First-principles data

PBEsol run on InFeTa2O8 [Cm] finished: highest spin magnetic moment among all atomic sites = 3.988 Bohr magnetons, median photon energy hν for optical transitions = 6.184 eV, excess enthalpy over a mechanical mixture of C2/m InTaO4 and C2/m FeTaO4 = 14.19 meV per atom
PBEsol+D3(BJ) run on NaCaClBr2 [Cmcm, #63], neutral Na-on-Ca antisite (Na_{Ca}), 30-atom cell finished: total spin moment m_s of the cell = 0.986 Bohr magnetons, highest spin magnetic moment among all atomic sites = 0.104 Bohr magnetons
HSE06 run on ilmenite-type zinc metastannate, (10-11) slab, 4.4 Å film finished: electron affinity χ = 4.61 eV
r²SCAN+SOC run on AuInSb [P3m1, #156], (11-20) slab, 10.1 Å film (remark: doubtful: it includes the strain energy of another functional's geometry) finished: surface energy σ = 0.61 J/m²
BEEF-vdW run on ZrCu4Al8 [Immm, #71], neutral missing Al atom (V_{Al}) (14-fold site), 26-atom cell, from the pure elements (remark: doubtful: it includes the strain energy of another functional's geometry) finished: energy of formation = 0.58 eV
PBEsol run on Pt5Cu7 [C2/m, #12] finished: θ_D from the mean sound velocity = 293.9 K
r²SCAN+D3(BJ) run on AsP3Se6 [Cm, #8] finished: mean atomic volume = 22.9 Å³ per atom
r²SCAN run on ScHfSb [P4/nmm, #129], neutral Sb-on-Sc antisite (Sb_{Sc}), 24-atom cell, from the pure elements finished: energy of formation = 2.90 eV
MGGAC run on Sc3Zr, slab model of the (0001) surface, about 8 Å thick, with Hf for the outermost Sc finished: E_vac − E_F = 4.48 eV
MACE-MPA-0 (machine-learned potential) run on HfTiSn [P-62m, #189] finished: enthalpy of formation = -0.34 eV/atom
N12-SX run on Zn2AgF5 [Cmcm, #63] finished: calculated band gap = 3.28 eV
r²SCAN run on Ag2SnSe3 [Cmc21, #36], (010) slab, 11.0 Å film finished: calculated direct gap E_g,dir = 0.870 eV
HSEsol+SOC run on Ta4AlB10 [P6/mmm, #191], Nb replacing Ta (Nb_{Ta}) (site 1 of 2), 8.33% Nb finished: average DOS within approximately ±0.4 eV of the Fermi level = 0.209 states/eV per atom
MACE-MPA-0 (machine-learned potential) run on WCo4Al [P-3m1], (10-10) surface, 4.0 Å film finished: surface energy σ = 2.27 J/m²
PBEsol run on AlGaPSb [Pm, #6] finished: v_L (polycrystal) = 5.116 km s⁻¹, transverse elastic wave velocity in the polycrystal = 2.868 km s⁻¹, θ_D from the mean sound velocity = 328.5 K
BEEF-vdW run on Hf6CoPd2 [Amm2, #38], (010) slab, 6.9 Å film finished: E_vac − E_F = 4.17 eV